Calculated properties

When Ag2PtO3 in C2/m is calculated with hybrid DFT (HSE06), the mean atomic volume is 14 A^3/atom.